Computed values

Crystal & Symmetry & Case & Method & Result \\
\hline
tetragonal Mg₂Zr₃N₅ & I4/mmm, tetragonal & - & r2SCAN meta-GGA & G 163 GPa; Young's modulus E 394 GPa \\
Ba2ZnO2Te & P4/mbm & (112) surface & r2SCAN meta-GGA & surface energy per unit area 0.5 J/m^2 \\
trigonal CdI & P3̄m1, trigonal & compare: mixture & RPBE against the same mixture relaxed again & RPBE energy relative to the mixture of competing phases -44 meV per atom \\
Na2Cu(SO4)2 & P-1 & - & r2SCAN+U+rVV10 & E_form -1.7 eV per atom \\